DFT results

## trigonal MgBr₂(0001) deposited on tetragonal CuGaS₂(110)
r2SCAN+rVV10 results
work of separation: 0.181 J/m²
shortest distance across: 3.49 Å
interface dipole: -0.0657 eV

## P-3m1 Ta2C(0001) on Fm-3m Ar(111)
r2SCAN+rVV10 results
remark: this method failed a lab check: work of separation
work of separation: 0.148 J/m²